Q: What does r²SCAN give for the fluorine-vacancy pair (F_O–V_O) in sinoite (Si₂N₂O) (charge +1, C1 but nearly Cs symmetry, atom: the defect's F, with 2 Si as neighbours)?
A: The Si-F-Si angle is 154 deg.

Q: What does r²SCAN give for the fluorine-oxygen pair (Fᵢ–Oᵢ) in Si (charge +1, C1 but nearly Cs symmetry, atom: the defect's F, with 2 Si as neighbours)?
A: The Si-F-Si angle is 138 deg.